First-principles data

Within HSE06, a defect pair of a substitutional Al atom and a substitutional Zn atom in diamond cubic elemental silicon [Fd-3m, no. 227] (net magnetization 1 μB (q = 0), 0 μB (q = -1)) (remark: from an extrapolated curve; such barriers missed their lab check, and real ones can be far lower) is found to have an Eb,n (classical, CC diagram, q = 0 before capture) of 1.50 eV. iPrOH adsorbed on bare wurtzite ZnO(10-10) (coverage 0.75 × 10¹⁴ cm⁻², molecular state) was studied in ωB97M-V//r2SCAN+rVV10, where its adsorption energy E_ads (negative = exothermic) equals -1.60 eV.